DFT results

Compound  Space group  Functional  Result
RuPtAl<sub>2</sub>  P4/mmm  optPBE-vdW  mean density of states in a window of roughly ±0.2 eV centred on E<sub>F</sub> 0.195 states/eV per atom; Fermi velocity averaged over the Fermi surface 6.820 10⁵ m/s; G<sub>Hill</sub> 103.3 GPa; Hill Young's modulus E<sub>H</sub> 263.8 GPa; C<sub>11</sub> 332.4 GPa; C<sub>12</sub> 128.0 GPa
In<sub>3</sub>B<sub>4</sub>P<sub>4</sub>As<sub>3</sub>  R3m  r2SCAN meta-GGA  theoretical density 4.975 g/cc; ⟨d<sub>NN</sub>⟩ 2.176 angstrom; length of lattice vector a 3.135 angstrom; c 86.63 angstrom; ⟨d⟩ from the B site to its 4 NNs 1.951 angstrom
NbMo<sub>5</sub>PtIr  Pmm2  PET-MAD-S 1.6 (machine-learned potential)  enthalpy of formation -0.2 eV per atom
Ca<sub>2</sub>AgSn  Fm-3m  r2SCAN+SOC  enthalpy of formation -0.6 eV per atom